| Compound | System | Theory | Remark | Result |
|---|---|---|---|---|
| α-AlF3(01-12) at its sixfold-coordinated site | ligand transfer F* + BCl3 → Cl* + BFCl2, which hands Cl to a top Al atom (originally bonded to 6 F), 1.92 nm² cell | RPBE//r2SCAN+rVV10 | r2SCAN+rVV10 missed its lab check on barriers; a lower path may exist; a more strongly bound state lies off this path | overall activation energy with desorption included, taken as the largest climb from any state to a later one 0.95 eV |
| ZrF4(-111) in the β phase | ligand transfer F* + HCOOH → HCOO* + HF, which hands HCOO to a top Zr atom (originally bonded to 6 F), 1.80 nm² cell | r2SCAN+rVV10 | this method missed its lab check on barriers; the barrier may be largely the molecule's release from another site; the product has a lower form; the saddle may be that of another motion | overall activation energy with desorption included, taken as the largest climb from any state to a later one 1.92 eV |
| α-cristobalite SiO2(101) with single silanols (one OH per surface Si) at 4.9 per nm² | reaction O-H* + Cr(acac)3 → O-Cr(acac)2* + Hacac (first ligand exchange), 1.63 nm² cell | r2SCAN+rVV10 | this method missed its lab check on barriers; the path ends above the lowest product, and the step's own rise may be far lower; the saddle may be that of another motion | overall reaction barrier, maximum energy rise from any state to a subsequent state, including product desorption 1.66 eV |
| inward migration of sulfur at the Si/Ti-terminated (0001) surface of Ti5Si3 | 2.1 S atoms/nm², from its most stable site on the surface to that up to 2.15 Å deep | r2SCAN+rVV10 on rescaled rev-vdW-DF2 geometries | not checked against measurements; the slab may have a lower magnetic state | Ea (overall, without ZPE) 3.20 eV |
| Ge(111), with one H on each top Ge atom | etch step (*Ge)GeH3 + H(g) → *Ge• + GeH4(g) (H• breaking the last Ge-Ge back bond), 1.25 nm² cell | rev-vdW-DF2//r2SCAN+rVV10 | r2SCAN+rVV10 missed its lab check on barriers; no saddle was found; semilocal DFT tends to lower or remove radicals' barriers | overall activation energy with desorption included, taken as the largest climb from any state to a later one 0.17 eV |
| hydroxylated m-HfO2(-111) with 2.3 terminal and 2.3 bridging OH per nm² | reaction O-H* + ZnCl2 → O-ZnCl* + HCl (first ligand exchange), 1.31 nm² cell | RPBE//r2SCAN+rVV10 | r2SCAN+rVV10 missed its lab check on barriers; the path ends above the lowest product, and the step's own rise may be far lower | effective barrier with desorption included (largest climb from any state to a later one along the reaction path) 2.11 eV |
| hydroxylated monoclinic ZrO2(-111) with 2.3 terminal OH, 2.3 bridging OH and 2.3 H2O per nm² | reaction O-H* + Ta(NMe2)5 → O-Ta(NMe2)4* + HNMe2 (first ligand exchange), 1.33 nm² cell | RPBE//r2SCAN+rVV10 | r2SCAN+rVV10 missed its lab check on barriers; the path ends above the lowest product, and the step's own rise may be far lower | overall reaction barrier, maximum energy rise from any state to a subsequent state, including product desorption 2.00 eV |
| LiF(100) | ligand transfer F* + SiCl3(CH3) → Cl* + SiFCl2(CH3), which hands Cl to a top Li atom (originally bonded to 5 F), 1.18 nm² cell | RPBE//r2SCAN+rVV10 | r2SCAN+rVV10 missed its lab check on barriers; a lower path may exist; the product has a lower form | overall activation energy with desorption included, taken as the largest climb from any state to a later one 1.22 eV |
| amorphous Ta2O5 slab terminated with OH at an areal density of 4.7 nm⁻² | etch step *Ta + *OH + HF(g) → *Ta-F + H2O(g) (HF turning OH into H2O), at a site with one Ta that starts bonded to O at 1.90, O at 1.90, O at 1.90, O at 2.04, O at 2.09 and O at 2.10 Å, 1.27 nm² cell | rev-vdW-DF2//r2SCAN+rVV10 | not checked against measurements; a better way to the gas may need less; a higher saddle may lie on the way; one patch of a glass that a learned potential made; other bonds change too; the saddle covers only a later part of the step; the surface is metastable, as it has a lower form | effective barrier (largest energy rise from an earlier to a later state along the pathway, including desorption) 1.39 eV |
| inward hopping of B at the Ru (10-11) facet | 1.5 B atoms/nm², from its most stable site on the surface to that up to 2.15 Å deep | BEEF-vdW on rescaled rev-vdW-DF2 geometries | not checked against measurements | Ea (overall, without ZPE) 1.77 eV |
| hydroxylated bixbyite In2O3(111), with 3.4 bridging OH per nm² | etch step *In + *OH + HF(g) + H2O(g) → *In-F + H2O(g) + H2O(g) (HF turning OH into H2O, with H2O as the proton's relay), 1.78 nm² cell | rev-vdW-DF2//r2SCAN+rVV10 | not checked against measurements; a higher saddle may lie on the way; includes a rearrangement after desorption; no saddle was found; the barrier from the intact adsorbed state is unknown | effective barrier (largest energy rise from an earlier to a later state along the pathway, including desorption) 1.65 eV |
| fluorinated α-Al2O3(0001), with 10.2 F per nm² | ligand transfer F* + AlCl(CH3)2 → CH3* + AlFCl(CH3), which hands CH3 to a top Al atom (originally bonded to 2 O and 2 F), 1.37 nm² cell | rev-vdW-DF2//r2SCAN+rVV10 | r2SCAN+rVV10 missed its lab check on barriers; a higher saddle may lie on the way; a more strongly bound state lies off this path; the starting site has a lower form | overall activation energy with desorption included, taken as the largest climb from any state to a later one 1.12 eV |